Calculated properties

a single Sb adatom on Ta(110) | PBEsol (remark: not checked against measurements) | E_ads (vs. isolated atom, negative = bound): -4.890 eV
Mo monomer on Al(111) with a quarter of the first-layer atoms replaced by Si | PBEsol (remark: the same calculation in r2SCAN+rVV10 missed its lab check on metal adatoms; the adatom is metastable, as it's lower once it enters or rearranges the surface; the added element's arrangement is assumed) | E_ads (vs. isolated atom, negative = bound): -5.028 eV
Mg adatom on θ-TaN(0001) with 1 ML NH at the next N sites | RPBE (remark: the same calculation in r2SCAN+rVV10 missed its lab check on metal adatoms; an idealized termination) | E_ads (vs. isolated atom, negative = bound): -1.046 eV